Computed values

compound, symmetry, case, method, remark, result, experimental value
trigonal selenium, -, -1.2% biaxial strain parallel to (0001), r²SCAN+rVV10, -, computed VBM–CBM gap 0.97 eV, unstrained Se (P3121): band gap = 1.8 eV (298 K)
Al4PAs2Sb, Amm2, -, PBEsol, -, atomic volume 23.7 A^3/atom, -
trigonal Sn4CuAu3, P-3m1, +2% biaxial strain parallel to (0001), PET-OMat-S (machine-learned potential), -, total energy per atom referenced to zero strain 6.453 meV atom⁻¹; mean in-plane normal stress in the tension-positive convention 2.256 GPa, -
monoclinic NiPtAg6Cu8, Pm, -1.2% biaxial strain parallel to (010), PBEsol, -, longest Pt–neighbour distance in the first coordination sphere 2.792 angstrom; εzz (z normal to the (010) plane) 1.370 %, -
trigonal Au2ScGaS4, P-3m1, -, r²SCAN+D3(BJ), -, atomic volume 21.0 A^3/atom, -
PbTi2SnO6, P4mm, -, r2SCAN, doubtful, electron band mass 1.04 mₑ, -
CdSnAs2, P-4m2, -, LDA, -, atomic volume 27.0 A^3/atom, -
TiSiO4, C2, +0.5% biaxial strain in the (001) plane, HSEsol, -, computed minimum direct band gap 5.467 eV, -
NbTe2, -, "sheet, on the lattice of VTe2", PW91, -, computed VBM–CBM gap 0.00 eV, -
LiCuBr2, P-4m2, -1.5% biaxial strain in the (001) plane, PBE+D3(BJ), -, total energy per atom referenced to zero strain 0.829 meV atom⁻¹; mean in-plane normal stress in the tension-positive convention -0.412 GPa, -
CaF2, Pmc21, -, HSE06@PBE, -, computed minimum direct band gap 8.972 eV, "CaF2 (fluorite, Fm-3m): smallest direct gap = 11.7 eV (single crystal, Γ15-Γ1 interband transition, above exciton peak, reflection spectra)"
orthorhombic ZnHgSTe, Pmm2, -, Stillinger-Weber (force field), -, atomic volume 26.4 A^3/atom, -